First-principles data

r2SCAN run on monoclinic ZnAg2 (C2/c) finished: field gradient Vzz (Ag) = -1.80 ×10²¹ V/m², field gradient's asymmetry (Ag) = 0.83, field gradient Vzz (Zn) = 0.82 ×10²¹ V/m², field gradient's asymmetry (Zn) = 0.86, quadrupole coupling size (Zn) = 2.43 MHz, highest NQR line (Zn) = 0.658 MHz
r2SCAN run on hexagonal Zn2CuSr2P3 (P6_3/mmc) finished: field gradient Vzz (Sr) = -2.18 ×10²¹ V/m², field gradient's asymmetry (Sr) = 0.00, quadrupole coupling size (Sr) = 16.1 MHz, highest NQR line (Sr) = 2.68 MHz, field gradient Vzz (Cu) = 12.4 ×10²¹ V/m², field gradient's asymmetry (Cu) = 0.00
r2SCAN run on tetragonal Au2FeSc3 (P4/mmm) finished: field gradient Vzz (Fe) = 1.40 ×10²¹ V/m², field gradient's asymmetry (Fe) = 0.00
r²SCAN+U run on trigonal PuAgNaCl6 (P-31c) finished: field gradient Vzz (Cl) = 7.91 ×10²¹ V/m², field gradient's asymmetry (Cl) = 0.57, quadrupole coupling size (Cl) = 15.6 MHz, highest NQR line (Cl) = 8.23 MHz